First-principles data

r2SCAN+rVV10 gives Ag5PO4 in I-4 a calculated E_g (direct) of 1.50 eV.
DFT-HSE06 gives AlInBeSiN4 in Pc, no. 7 a calculated electronic band gap of 4.4 eV.
r2SCAN+U predicts that CuO2 in Pa-3, no. 205 has a bulk elastic modulus of 195 GPa.
DFT-r2SCAN predicts that Nb2ScZnN5 in Cmcm, no. 63 has a formation energy from the elements of -1.1 eV/atom.